DFT results

DFT (PBE) predicts that rh-In2O3 (-1% (0001) biaxial strain) has a (0001) out-of-plane strain of 1.025 %. PBE+D3(BJ) gives In3Te4 (R-3m) (+1.6% biaxial strain in the (0001) plane) a (0001) out-of-plane strain of -1.866 %. r2SCAN meta-GGA gives AgCu2Sn (P-6m2, no. 187) (+0.8% (0001) biaxial strain) a (0001) out-of-plane strain of -0.710 %. DFT (PBEsol) gives Bi2MnFeO6 (R3, no. 146) (+3% (0001) biaxial strain) a (0001) out-of-plane strain of -3.751 %. DFT (PBEsol) gives rhombohedral YOF (R-3m, no. 166) (+1.2% (0001) biaxial strain) a (0001) out-of-plane strain of -1.125 %. r2SCAN meta-GGA predicts that shandite Ni3Pb2S2 (+2% (0001) biaxial strain) has a (0001) out-of-plane strain of -1.674 %. PBE+D3(BJ) predicts that Ga4TeSeS2 (P3m1, no. 156) (+1.6% (0001) biaxial strain) has a (0001) out-of-plane strain of -1.096 %. DFT (PBE) predicts that HfZr4CN4 (R3m, no. 160) (-3% (0001) biaxial strain) has a (0001) out-of-plane strain of 2.344 %.